Calculated properties

With LAK on r2SCAN geometries, we obtain for an O atom (bonded to 1 In and 3 Zn; 2.63 Å from the defect) at an O vacancy holding two H (charge 0; as two H on metals; the missing O was bonded to 3 Ga; nearest metals Ga at 1.6 Å, Ga at 2.1 Å, Ga at 2.8 Å, Ga at 2.9 Å and Zn at 3.3 Å) in amorphous InGaZnO4 (cooled at 3 K/ps) (remark: such values missed their lab check; a learned potential made the glass; includes a lasting rearrangement of the glass) a ¹⁷O quadrupole coupling C_Q (eQV_zz/h) of -1.49 MHz.